{"compound": "Pb2AlBiO6", "space_group": "Fm-3m", "system": "at 12 GPa", "method": "r²SCAN", "electron effective mass [m₀]": 0.29}
{"compound": "Pb2ZnO3", "space_group": "#12", "method": "r²SCAN", "electron effective mass [m₀]": 0.70}